DFT results

When a Zr_Al center in AlN (charge 0, spin 1/2, about Cs symmetry, nucleus: Al with 4 N at 1.87 to 1.92 Å, 3.01 Å from the atom with the most spin) is calculated with HSE (remark: the isotropic part lacks core polarization), the isotropic hyperfine parameter a for ²⁷Al is 27.9 MHz and the b(²⁷Al) = (A∥ − A_iso)/2 is 0.46 MHz.